DFT results

When orthorhombic lutetium hafnium silicide (Lu2Hf3Si4) (Pnma) is calculated with r²SCAN, the heat of formation is -0.85 eV atom⁻¹.

We ran r²SCAN on B10O9N4 (Amm2) and found that its heat of formation is -2.12 eV atom⁻¹.

We ran r²SCAN on trigonal Ti2NS2 (P-3m1) and found that its heat of formation is -1.60 eV atom⁻¹.

We ran r2SCAN+rVV10 on post-perovskite CaPtO3 and found that its heat of formation is -1.85 eV atom⁻¹.

We ran r2SCAN+rVV10 on orthorhombic perovskite SrHfO3 (Pnma) and found that its heat of formation is -3.71 eV atom⁻¹. In the lab, it shows a formation enthalpy of -426.26 kcal/mol, or -3.6969 eV/atom (298 K).

When orthorhombic copper titanium oxide (Cu2TiO3) (Pccm) is calculated with r²SCAN, the heat of formation is -1.86 eV atom⁻¹.

When trigonal magnesium mercury tin phosphide (MgHgSn2P2) (P-3m1) is calculated with r2SCAN+rVV10, the heat of formation is -0.22 eV atom⁻¹.

When orthorhombic cobalt nickel gallium germanide (Co3Ni2Ga4Ge2) (Immm) is calculated with r²SCAN, the heat of formation is -0.15 eV atom⁻¹.

We ran r²SCAN on defect chalcopyrite HgGa2S4 and found that its heat of formation is -0.67 eV atom⁻¹.

When tetragonal AgIn3As2Se2 (P-4m2) is calculated with r2SCAN+rVV10, the heat of formation is -0.42 eV atom⁻¹.

We ran r2SCAN+rVV10 on tetragonal bismuth oxide (BiO2) (P4/m) and found that its heat of formation is -0.97 eV atom⁻¹.

When cubic barium gallium oxide (Ba3GaO) (Pm-3m) is calculated with r²SCAN, the heat of formation is -1.29 eV atom⁻¹.

We ran GGA-PBEsol on rhombohedral MgTi4C3N2 (R-3m) and found that its heat of formation is -1.11 eV atom⁻¹.

We ran r²SCAN on delafossite LaCuO2 (R-3m) and found that its heat of formation is -2.51 eV atom⁻¹.

When monoclinic magnesium nickel oxide (MgNiO2) (Pm) is calculated with r2SCAN+U, the heat of formation is -1.89 eV atom⁻¹.

We ran r²SCAN on rhombohedral Ca-Eu-Ag compound CaEu2Ag2 (R-3) and found that its heat of formation is -0.26 eV atom⁻¹.